Calculated properties

Lu<sub>4</sub>Pd<sub>3</sub>PtSi<sub>4</sub> [C2, no. 5]
functional: DFT-r2SCAN
average bond length from Pt to its 3 closest atoms: 2.349 Å
average bond length from Pd to its 3 closest atoms: 2.352 Å

La<sub>3</sub>Pd<sub>3</sub>PtGa<sub>4</sub> [Imm2, no. 44]
functional: DFT-PBEsol
average bond length from Pt to its 3 closest atoms: 2.520 Å